Computed values

reaction Rh(CH2CHCCH2)(Cp)* → Rh(Cp)* + CH2CHCCH2* on Rh(211) by harmonic transition-state theory on RPBE//rev-vdW-DF2 (remark: an adsorbate's ring lies on the surface, and has nearly left its metal) -> log10 of the backward rate constant in s⁻¹ (300 °C, per site at unit coverages) 11.2
N₂ on Si(111) terminated by one CH₃ group per surface Si atom, adsorbed without dissociation, 0.87/nm² by r2SCAN+rVV10 -> deformation energy of the surface 0.00 eV, deformation energy of the adsorbate 0.00 eV, interaction energy of the deformed adsorbate and surface -0.08 eV, nonlocal dispersion term of the adsorption energy -0.06 eV, zero-point energy change on adsorption 0.01 eV, highest harmonic wavenumber of the adsorbate 2424 cm-1
amorphous gallium-zinc oxide (5:1 Ga:Zn), Ga atom (neighbours O at 1.87, 1.88, 1.90, 1.95 and 2.25 Å; nearest metal Ga at 2.89 Å; 2.99 Å from the defect) at an O vacancy with one H 2.9 Å away (charge 0; as H on metal; the missing O was bonded to 3 Ga; the metals nearest to the vacant site are Ga at 1.7 Å, Ga at 1.8 Å, Ga at 2.2 Å, Ga at 3.4 Å and Ga at 3.4 Å) by LAK on r2SCAN geometries (remark: a learned potential made the glass; this form is never the stable one in HSE06) -> net s spin on the atom (in its PAW sphere) 0.005 electrons, net p spin on the atom (in its PAW sphere) 0.005 electrons, net d spin on the atom (in its PAW sphere) 0.001 electrons
rock salt ZnO with Se on 8.33% of the anion sites, Zn₄₈O₄₄Se₄ supercell, zero stress by r2SCAN+rVV10 (remark: not checked against measurements) -> lattice constant a 4.404 Å